First-principles data

BiCuS<sub>2</sub> (R-3m), (10-10)-oriented surface, 10.8 Å thick | PET-OMat-S+D3(BJ) (machine-learned potential) | γ<sub>surf</sub>: 0.55 J/m2
PtCoF<sub>6</sub> (P-31c) | DFT-r2SCAN (remark: doubtful) | theoretical widest band gap in the vicinity of the Fermi level: 1.178 eV | theoretical electronic gap between occupied and empty levels: 1.178 eV
GaZn<sub>3</sub>Pt<sub>4</sub> (C2/m), Al substitutional on Ga, site fraction 1/4 | HSE03 | DOS near E<sub>F</sub> (about ±0.4 eV): 0.185 states/eV per atom
KAsS<sub>3</sub> (P2<sub>1</sub>), neutral K vacancy, 30 atoms per supercell, pure elements as reference | DFT-PBEsol | E<sub>f</sub>: 3.47 eV
anti-CdI2-type Ti<sub>2</sub>O, Nb substitutional on Ti, site fraction 1/18 | GAM | DOS near E<sub>F</sub> (about ±0.4 eV): 0.433 states/eV per atom
WU<sub>2</sub> (I4/mmm), neutral antisite U on the W sublattice, W-rich environment, 27 atoms per supercell | DFT-PBEsol | E<sub>f</sub>: -0.40 eV
Cu<sub>2</sub>GaYO<sub>4</sub> (Imm2) | DFT-r2SCAN | ρ: 5.518 g cm⁻³ | mean nearest-neighbour distance: 1.899 Å | lattice parameter a: 3.270 Å | length of lattice vector b: 22.77 Å | unit-cell parameter c: 5.654 Å | average nearest-neighbor distance around Y (CN = 6): 2.250 Å
InGeTe<sub>3</sub> (P-31m), two-dimensional (2D) nanosheet, 1-layer | SG4 | ionization potential (IP): 5.15 eV